The (100) surface of GdPdSb2 [P4/nmm] (8.8 Å film) was studied in r2SCAN meta-GGA, where its work function equals 3.98 eV.